- amorphous InGaZnO4 of low density (5.24 g/cm³), O atom (bonded to 2 In and 2 Zn; 3.92 Å from the defect) at an O vacancy (charge +2; the missing O was bonded to 1 In, 2 Ga and 1 Zn; nearest metals Ga at 1.9 Å, Ga at 2.0 Å, Zn at 2.1 Å, In at 2.5 Å and Zn at 3.7 Å): LAK on r²SCAN geometries (remark: such values missed their lab check; a learned potential made the glass; includes a lasting rearrangement of the glass) quadrupole coupling C_Q of ¹⁷O -2.11 MHz